Simulation summary

According to PBEsol, BaSrRu2O6 (space group P63/mmc) has a near-Fermi-level density of states (DOS, window half-width ≈ 0.4 eV) of 0.597 states/eV per atom.